Simulation summary

With a mean-field microkinetic model on rev-vdW-DF2 (worse than guessing on published processes), we obtain for thermal ALD of Ru on Ru(0001) using Ru(DMPD)2 and H2 (doses: 10 Pa for 2 s then 100 Pa for 10 s, with 5 s purges, dmpd: 2,4-dimethylpentadienyl) (remark: this model missed its lab check; the model has no sink for the precursor's carbon, so any that stays limits growth; self-limited growth, with solid C favoured) a net Ru growth per cycle (300 °C) of 0.51 atoms/nm² and a net Ru growth per cycle (400 °C) of 0.65 atoms/nm². Calculations on a WS2 monolayer on a polar α-In2Se3 monolayer (√7×√7 on 2×2 cells, rotated by 19°, the polar layer strained to fit, the polar layer's dipole away from WS2, which lies on its sixfold side) with r2SCAN+rVV10 (remark: not checked against measurements) yield a valence band maximum relative to the vacuum above (at K in the supercell's folded zone) of -5.954 eV, a share of the valence band maximum on layer 1 from the bottom of 0.00 %, a share of the valence band maximum on layer 2 from the bottom of 100 %, a conduction band minimum relative to the vacuum above (at Γ in the supercell's folded zone) of -5.608 eV, a share of the conduction band minimum on layer 1 from the bottom of 75 % and a share of the conduction band minimum on layer 2 from the bottom of 25 %. With r2SCAN, we obtain for a Ga atom (with a share of the trapped electrons; neighbours O at 1.88, 1.88 and 1.93 Å; nearest metal Ga at 2.56 Å; 1.51 Å from the defect) at an O vacancy (charge 0; the missing O was bonded to 2 In and 2 Ga; nearest metals Ga at 1.5 Å, Ga at 1.7 Å, In at 2.5 Å, In at 2.7 Å and In at 3.6 Å) in amorphous In-Ga mixed oxide with a molar In-to-Ga ratio of 3:1 (remark: such values missed their lab check; a learned potential made the glass) a quadrupole coupling C_Q of ⁷¹Ga of 22.6 MHz and a field-gradient asymmetry η of 0.84. With r2SCAN, we obtain for O on C's site next to P on Si's site in 4H-SiC (P63mc) (4H polytype, charge +2, Cs symmetry, local vibrational mode: the only one, mostly of atoms other than the defect's P and O, in a phonon gap) (remark: its lab check passed, but had no case like this) a harmonic wavenumber of 720 cm-1.